DFT results

thermal ALD of NiSi2 on Si-terminated NiSi2(111) from Ni(Me-amd)2, then SiCl4, then H2, doses: 10 Pa for 2 s then 100 Pa for 10 s then 100 Pa for 10 s, with 5 s purges, Me-amd: N,N'-dimethylacetamidinate by a mean-field microkinetic model on optB88-vdW//rev-vdW-DF2 (worse than guessing on published processes) (remark: this model missed its lab check; growth from the precursor alone may be false; the precursor already loosens a ligand as it lands; the model has no sink for the precursor's carbon, so any that stays limits growth; saturation is unsure, as dense layers rebuild the surface; no growth of NiSi2, with solid C favoured; that may be false, as this functional puts deposition too far uphill; not yet steady) => net Ni deposition per ALD cycle at 100 °C 0.0081 atoms/nm², net Si deposition per ALD cycle at 100 °C 0.00 atoms/nm², net Ni deposition per ALD cycle at 200 °C 0.012 atoms/nm², net Si deposition per ALD cycle at 200 °C 0.00 atoms/nm²